Calculated properties

With DD-PBE0 on HSE06 geometries, we obtain for S on O's site in MgO [Fm-3m] (charge +1, spin 1/2, about D2h symmetry, nucleus: Mg with 5 O at 1.95 to 2.14 Å and 1 S at 2.31 Å, 2.31 Å from the atom with the most spin, mean of 2 alike) a quadrupole coupling eQVzz/h of ²⁵Mg of -7.26 MHz and a net spin on the atom (in its Voronoi cell) of -0.004 electrons.

With LAK on r2SCAN geometries, we obtain for an H atom (neighbours Ga at 1.58 Å (which has 3 O), Ga at 1.73 Å (5 O); nearest O at 2.46 and 2.48 Å) at an O vacancy with one H 3.4 Å away (charge 0; as H on metal; the missing O was bonded to 3 Ga; the metals nearest to the vacant site are Ga at 2.2 Å, Ga at 2.4 Å, Ga at 2.6 Å, Ga at 3.1 Å and Ga at 3.3 Å) in amorphous Ga2O3 (remark: not checked against measurements; a learned potential made the glass; this form is never the stable one in HSE06) an isotropic ¹H hyperfine coupling of 10.7 MHz, a principal ¹H hyperfine value (smallest in size) of 9.4 MHz, a principal ¹H hyperfine value (middle in size) of 10.3 MHz and a principal ¹H hyperfine value (largest in size) of 12.5 MHz.

With DFT (r2SCAN), we obtain for GaSb (F-43m) with Si on 3.12% of the Ga sites (5.5×10²⁰ cm⁻³) (periodic array of neutral dopants, at the undoped r2SCAN+rVV10 lattice, no spin-orbit coupling) (remark: the same calculation in HSE06 missed its lab check) a rise of the absorption edge (undoped host with as many electrons in rigid bands) of 0.592 eV, an optical effective mass (undoped host with as many electrons in rigid bands) of 0.171 m_e and a unscreened plasma energy (undoped host with as many electrons in rigid bands) of 2.11 eV.

Calculations on Ag at the coincidence interface of Ru(0001) with Ti-terminated TiN(111) (one solute atom per 1.01 nm², matched at 16:13 surface cells, rotated by 13.9°, TiN strained by 0.3% and 0.3%) with DFT (r2SCAN) (remark: not checked against measurements; an idealized interface, with no sites tried inside the TiN) yield a segregation energy from a substitutional site in bulk Ru (negative if bound) (most stable site) of -0.75 eV.